| compound | symmetry | method | remark | result |
|---|---|---|---|---|
| CdHg2S3 | Cc, monoclinic | r2SCAN | - | electronic permittivity by r2SCAN 8.57 |
| AsAuO4 | C2/c, monoclinic | r2SCAN | - | density 6.06 g/cm³; energy above competing phases -45 meV/atom; cohesive energy 3.75 eV/atom |
| Al24B7N32W | P1, triclinic | r2SCAN | the magnetic order is undecided | largest atomic moment 0.47 μB; magnetisation 0.02 T; lead of parallel spins over the best other order 0.0 meV per magnetic atom |
| Sc4Te5 | I4/m, tetragonal | r²SCAN+rVV10 | - | bulk modulus 55 GPa |